Simulation summary

formula, functional, remark, adsorption free energy in the harmonic approximation at 200 °C and 10 Pa [eV], adsorption free energy in the harmonic approximation at 300 °C and 10 Pa [eV], adsorption free energy in the harmonic approximation at 400 °C and 10 Pa [eV]
MoOF₄ adsorbed on the Mo (110) facet, r2SCAN+rVV10//rev-vdW-DF2, the same calculation in rev-vdW-DF2 missed its lab check on binding energies, -2.82, -2.55, -2.27